{"formula": "magnesium nickel silicide (MgNi2Si2)", "sg": "I4/mmm", "xc": "DFT (r2SCAN)", "formation energy [eV/atom]": -0.40}
{"formula": "α-MgCl2", "sg": "R-3m", "measured": "formation enthalpy = -641 kJ/mol (trigonal)", "xc": "r2SCAN+rVV10", "formation energy [eV/atom]": -2.23}
{"formula": "LiGaI4", "sg": "Pc", "xc": "r2SCAN+rVV10", "formation energy [eV/atom]": -0.83}
{"formula": "zircon-type ZrSiO4", "measured": "formation enthalpy = -2033.4 kJ/mol (zircon, 298 K)", "xc": "r2SCAN+rVV10", "formation energy [eV/atom]": -3.48}